monoclinic Na2S2O5 in P21/m, #11 | DFT-PBEsol | mean distance from Na to its 7 nearest neighbours 2.568 Å